Computed values

HSE06 predicts that tetragonal AlInSb2 (P-4m2) (+2% equibiaxial strain in (001)) has a calculated lowest direct bandgap of 1.026 eV.
HSE06 gives rhombohedral CaO6Pb2Ru (R-3) an average volume per atom of 13.7 Å3/atom.